{"compound": "delafossite YCuO2", "space_group": "R-3m", "system": "+2% biaxial strain parallel to (11-20), zero out-of-plane strain", "method": "r2SCAN+SOC", "E(ε) − E(0) [meV per atom]": 12.15, "mean in-plane normal stress in the tension-positive convention [GPa]": 6.083}